Cu2O(100) slab with 5.6 bridge-bonded OH per nm² (native Cu oxide model), reaction AlMe3 → AlMe2* + Me* (AlMe3 = trimethylaluminium), simulation cell cross-section 1.43 nm² / r2SCAN+rVV10 (remark: the saddle covers only part of the step) / dTS(Al–O) of the bond formed in the reaction: 1.82 angstrom / dTS(C–Cu) of the bond formed in the reaction: 1.98 angstrom / Al–C separation at the saddle point for the bond that breaks: 2.21 angstrom / lower limit of the transition-state imaginary frequency: 167 cm-1
low-cristobalite SiO2(101) with 4.9 single silanol groups per square nanometre, reaction O-SiMe3* + [AlMe2(OiPr)]2 → O-Al2Me3(OiPr)2* + SiMe4 (inhibitor's displacement; following O-H* + SiMe3(NMe2) → O-SiMe3* + HNMe2; the grafted Si is bonded to one O of the surface), periodic surface cell, 1.63 nm² / r2SCAN+rVV10 / d(Al–O) at the TS (bond formed): 4.87 angstrom / d(Si–C) at the TS (bond formed): 1.98 angstrom / transition-state interatomic distance of the Si–O bond broken in the reaction: 2.34 angstrom / transition-state interatomic distance of the Al–C bond broken in the reaction: 2.18 angstrom / lower bound on the TS imaginary frequency: 80 cm-1